DFT results

- gas-phase ligand exchange MoHCp(CO)3 + Al(CH3)3 → Mo(CH3)Cp(CO)3 + AlH(CH3)2: transition-state theory with Eckart tunneling on ωB97M-V//ωB97X-D3(BJ) (remark: not checked against measurements) log10 per-collision reaction probability (HPL, 100 °C) -30.5, log10 per-collision reaction probability (HPL, 200 °C) -25.4, log10 per-collision reaction probability (HPL, 300 °C) -22.0, log10 per-collision reaction probability (HPL, 400 °C) -19.6
- homogeneous gas reaction Sn(CH₃)₄ + SiF₂ → Sn(SiF₂CH₃)(CH₃)₃ (bond insertion): transition-state theory with Eckart tunneling on ωB97M-V//ωB97X-D3(BJ) (remark: this method missed its lab check on rates; may be far slower at low pressure) log10 per-collision reaction probability (HPL, 100 °C) -17.2, log10 per-collision reaction probability (HPL, 200 °C) -14.6, log10 per-collision reaction probability (HPL, 300 °C) -12.9, log10 per-collision reaction probability (HPL, 400 °C) -11.6
- formation of SiF₃ and GeH₃F from SiF₄ and GeH₃ via gas-phase abstraction: transition-state theory with Eckart tunneling on ωB97M-V//ωB97X-D3(BJ) log10 per-collision reaction probability (HPL, 100 °C) -26.7, log10 per-collision reaction probability (HPL, 200 °C) -21.8, log10 per-collision reaction probability (HPL, 300 °C) -18.5, log10 per-collision reaction probability (HPL, 400 °C) -16.2
- gas-phase reaction RuHF₄ + H₂ → RuH₂F₃ + HF: transition-state theory with Eckart tunneling on ωB97M-V//ωB97X-D3(BJ) (remark: this method missed its lab check on rates; a lower saddle may exist; one step's saddle wasn't found in DFT; needs a change of spin, so may be far slower) log10 of the reaction probability per collision at 100 °C, quartet path, high-pressure limit -21.5, log10 of the reaction probability per collision at 200 °C, quartet path, high-pressure limit -18.4, log10 of the reaction probability per collision at 300 °C, quartet path, high-pressure limit -16.1, log10 of the reaction probability per collision at 400 °C, quartet path, high-pressure limit -14.2
- vapor-phase protolysis InCp + HI → InI + C5H6: transition-state theory with Eckart tunneling on ωB97M-V//ωB97X-D3(BJ) (remark: this method missed its lab check on rates) log10 per-collision reaction probability (HPL, 100 °C) -9.8, log10 per-collision reaction probability (HPL, 200 °C) -8.5, log10 per-collision reaction probability (HPL, 300 °C) -7.6, log10 per-collision reaction probability (HPL, 400 °C) -7.0
- gas-phase addition Mo((CH3)3CN)2(N(CH3)2)2 + HCl → Mo((CH3)3CNH)((CH3)3CN)(N(CH3)2)2Cl: transition-state theory with Eckart tunneling on ωB97M-V//ωB97X-D3(BJ) (remark: not checked against measurements; overstated, as the saddle lies below the reactants; may be far slower at low pressure) log10 per-collision reaction probability (HPL, 100 °C) -1.1, log10 per-collision reaction probability (HPL, 200 °C) -1.9, log10 per-collision reaction probability (HPL, 300 °C) -2.4, log10 per-collision reaction probability (HPL, 400 °C) -2.7
- vapor-phase ligand metathesis of SiH₃Br with AlH₃ giving SiH₄ and AlH₂Br: transition-state theory with Eckart tunneling on ωB97M-V//ωB97X-D3(BJ) (remark: not checked against measurements; overstated, as the saddle lies below the reactants) log10 per-collision reaction probability (HPL, 100 °C) -4.2, log10 per-collision reaction probability (HPL, 200 °C) -4.0, log10 per-collision reaction probability (HPL, 300 °C) -3.9, log10 per-collision reaction probability (HPL, 400 °C) -3.8
- the gas-phase protolysis RuO(NH2)2F2 + NH3 → RuO(NH2)3F + HF: transition-state theory with Eckart tunneling on ωB97M-V//ωB97X-D3(BJ) (ωB97X-V for some structures) (remark: this method missed its lab check on rates) log10 per-collision reaction probability (HPL, 100 °C) -9.2, log10 per-collision reaction probability (HPL, 200 °C) -8.3, log10 per-collision reaction probability (HPL, 300 °C) -7.7, log10 per-collision reaction probability (HPL, 400 °C) -7.2